DFT results

Compound  Space group  Case  Functional  Distance from the Ar atom to its nearest neighbour, B (charge 0) [Å]
h-BN  P6_3/mmc, hexagonal  Ar interstitial  DFT-HSE06  2.56